Calculated properties

We ran r2SCAN-D4//ωB97X-D3(BJ) on the gas-phase dissociative ionization e⁻ + Mn(MeCp)(CO)2 → Mn(CO)2⁺ + MeCp + 2 e⁻ (remark: not checked against measurements; a ground state's spin is unsure) and found that its thermodynamic threshold energy at 0 K is 10.68 eV. We ran CCSD(T)//ωB97X-D3(BJ) on electron-impact ion-pair formation from gas-phase SiH2(SH) yielding SiH2⁺ and SH⁻ (remark: not checked against measurements) and found that its thermodynamic threshold energy at 0 K is 9.65 eV. When the gas-phase dissociative electron attachment e⁻ + EtPO3H2 → CH2P(O)(OH)2⁻ + CH3 (parent molecule: ethylphosphonic acid) is calculated with ωB97M-V//ωB97X-D3(BJ) (remark: not checked against measurements), the thermodynamic threshold energy at 0 K is 1.99 eV. We ran r2SCAN-D4//ωB97X-D3(BJ) on the gas-phase dissociative electron attachment e⁻ + tBuSH → tBu + SH⁻ (parent molecule: tert-butanethiol) (remark: not checked against measurements) and found that its thermodynamic threshold energy at 0 K is 0.54 eV. We ran PBE0-D3(BJ)//ωB97X-D3(BJ) on the gas-phase dissociative ionization e⁻ + SF5Cl → SF4Cl + F⁺ + 2 e⁻ (remark: not checked against measurements) and found that its thermodynamic threshold energy at 0 K is 21.16 eV. When the gas-phase ion-pair formation e⁻ + AlH2(OMe) → AlH2⁺ + OCH3⁻ + e⁻ is calculated with ωB97M-V//ωB97X-D3(BJ) (remark: not checked against measurements), the thermodynamic threshold energy at 0 K is 10.46 eV. We ran CCSD(T)//ωB97X-D3(BJ) on the gas-phase ion-pair formation e⁻ + TeMe(NCO) → Te(NCO)⁻ + CH3⁺ + e⁻ (remark: not checked against measurements) and found that its thermodynamic threshold energy at 0 K is 9.54 eV. When the reaction SnOCl2(g) + e⁻ → SnOCl⁻(g) + Cl(g) is calculated with PBE0-D3(BJ)//ωB97X-D3(BJ) (remark: not checked against measurements), the thermodynamic threshold energy at 0 K is -0.34 eV. We ran ωB97M-V//ωB97X-D3(BJ) on the gas-phase dissociative ionization e⁻ + Sr(OH)2 → Sr(OH) + OH⁺ + 2 e⁻ (remark: not checked against measurements) and found that its thermodynamic threshold energy at 0 K is 17.49 eV. We ran r2SCAN-D4//ωB97X-D3(BJ) on the gas-phase dissociative electron attachment e⁻ + InMe2(GeH3) → InMe2 + GeH3⁻ (remark: not checked against measurements) and found that its thermodynamic threshold energy at 0 K is 0.89 eV. When the gas-phase electron-impact dissociative ionization e + PCl2Br → PCl2⁺ + Br + 2e is calculated with ωB97M-V//ωB97X-D3(BJ) (remark: not checked against measurements), the thermodynamic threshold energy at 0 K is 11.07 eV. We ran ωB97M-V//ωB97X-D3(BJ) on the production of OH⁻ plus Hf(OH)2 by dissociative attachment of a free electron to vapor-phase Hf(OH)3 (remark: not checked against measurements) and found that its thermodynamic threshold energy at 0 K is 3.63 eV. When the gas-phase dissociative ionization e⁻ + Mo(NtBu)2(OH) → Mo(NtBu)(OH)⁺ + NtBu + 2 e⁻ is calculated with B2GP-PLYP-D3(BJ)//ωB97X-D3(BJ) (remark: not checked against measurements; spin-contaminated), the thermodynamic threshold energy at 0 K is 11.85 eV. We ran B2GP-PLYP-D3(BJ)//ωB97X-D3(BJ) on the gas-phase ion-pair formation e⁻ + NiCl2(C2H4) → NiCl2⁻ + C2H4⁺ + e⁻ (remark: not checked against measurements) and found that its thermodynamic threshold energy at 0 K is 7.46 eV. When the gas-phase dissociative electron attachment e⁻ + ZrCpMe2 → ZrMe2⁻ + Cp is calculated with PBE0-D3(BJ)//ωB97X-D3(BJ) (remark: not checked against measurements), the thermodynamic threshold energy at 0 K is 3.88 eV. When the gas-phase dissociative electron attachment e⁻ + WCl5(NCMe) → WCl4(NCMe) + Cl⁻ (NCMe: acetonitrile) is calculated with r2SCAN-D4//ωB97X-D3(BJ) (remark: not checked against measurements), the thermodynamic threshold energy at 0 K is -0.80 eV.